Simulation summary

formula; space group; theory; result
Ac3Re2O10; C2/m; r2SCAN; size of the spin moment per rhenium atom with spin-orbit interaction included 0.15 μ_B
Bi5SnLa2; No. 65; r²SCAN+rVV10; enthalpy of formation -0.62 eV/atom